Simulation summary

According to HSE06 + spin-orbit coupling, holes in Cs2LiScI6 (space group P-3m1) has a Seebeck coefficient at 600 K (doping 1e+18 per cm³) of 697 μV/K, a Seebeck coefficient at 600 K (doping 1e+19 per cm³) of 499 μV/K, a Seebeck coefficient at 600 K (doping 1e+20 per cm³) of 306 μV/K and a Seebeck coefficient at 600 K (doping 1e+21 per cm³) of 139 μV/K.

According to r²SCAN + spin-orbit coupling, p-type conduction in LiHoO$_2$ (space group P2$_1$/c) has a Seebeck coefficient at 300 K (doping 1e+18 per cm³) of 745 μV/K, a Seebeck coefficient at 300 K (doping 1e+19 per cm³) of 547 μV/K, a Seebeck coefficient at 300 K (doping 1e+20 per cm³) of 353 μV/K and a Seebeck coefficient at 300 K (doping 1e+21 per cm³) of 175 μV/K.

At the r²SCAN + spin-orbit coupling level, p-type conduction in potassium orthonitrate (space group Pnma) (remark: The holes are so heavy that they may hop rather than move in bands, which the calculation assumes) shows a highest power factor over relaxation time (300 K) of 7.6 ×10¹⁰ W/(m K² s), a highest power factor over relaxation time (600 K) of 6.4 ×10¹⁰ W/(m K² s) and a highest power factor over relaxation time (900 K) of 5.4 ×10¹⁰ W/(m K² s).

At the HSE06 + spin-orbit coupling level, BaCaMgSb2 (space group Cmc21) shows a undoped conductivity over relaxation time (300 K) of 4.7e-06 ×10¹⁸ per Ω m s, a undoped conductivity over relaxation time (600 K) of 0.0062 ×10¹⁸ per Ω m s and a undoped conductivity over relaxation time (900 K) of 0.087 ×10¹⁸ per Ω m s.